formula  theory  remark  result
PdAs₂(100)/cubic GeTe(100) interface  r2SCAN+rVV10  this method failed a lab check: work of separation  work of interfacial separation 1.06 J/m2
TaRu on AlGaN2(0001)  r2SCAN with HSE06 band edges  this method failed its lab check  Schottky barrier height for electrons 1.49 eV; Schottky barrier height for holes 2.69 eV
Mo(110) on ZnO(11−20) (wurtzite structure)  r2SCAN+rVV10 with HSE06 band edges  -  Schottky barrier height for electrons -0.45 eV
CaZn₂As₂(0001)/monoclinic HfZrO₄(001) [ferroelectric hafnia (100)] interface  r2SCAN+rVV10  -  work of interfacial separation 0.82 J/m2; d_min (film–substrate) 2.01 Å; interfacial dipole 0.48 eV
cubic C(111) grown on SrAgP(0001)  r2SCAN+rVV10 with HSE06 band edges  -  barrier height for holes going from C to SrAgP -1.65 eV; barrier height for electrons going from SrAgP to C 2.71 eV
amorphous In2Ti2O7 on 4H-SiC  r2SCAN with hybrid band edges  a learned potential made the glass  hole tunneling barrier 2.097 eV
amorphous Al₀.₈Si₀.₂O₀.₃₆N₀.₈₃/InAlAs₂  dielectric-dependent PBE0  a learned potential made the glass; this method failed its lab check  computed Eg,ins 4.561 eV
interface between La₂Ni₃ and GaAs(110)  r2SCAN with HSE06 band edges  this method failed its lab check  Schottky barrier height for electrons 0.61 eV; Schottky barrier height for holes 0.62 eV